Calculated properties

Q: What does DFT (r2SCAN) give for interstitial O near the interface of SiO₂ on the polar faces of 4H-SiC (3.9 Å into the amorphous SiO2 from interface 2, the C face, (000-1), of 4H-SiC against SiO2, bonded to 2 Si at charge 0, bonded to 2 Si at charge -2) (remark: one site in one model; shallow levels aren't counted; includes a wider rearrangement of the stack; its rebonding leaves an atom further out short of a bond; the defect moves or rebonds away from this site; its depth differs with its charge)?
A: The stable charge state in the p-type limit (EF at the top of the 4H-SiC valence band) is -1 e and the stable charge state at the CBM of 4H-SiC is -2 e.

Task: estimate the TASK result for the oxygen interstitial (O_i) in the vicinity of the Al₂O₃–4H-SiC(0001) interface (0.4 Å into the amorphous Al2O3 from interface 2, the C face, (000-1), of 4H-SiC against Al2O3, bonded to 3 Si at charge +2, bonded to 2 Al + 1 C at charge -2) (remark: one site in one model; shallow levels aren't counted; includes a wider rearrangement of the stack; the defect moves or rebonds away from this site; its depth differs with its charge).
Answer: stable charge state in the p-type limit (EF at the top of the 4H-SiC valence band) 2 e and stable charge state at the CBM of 4H-SiC -2 e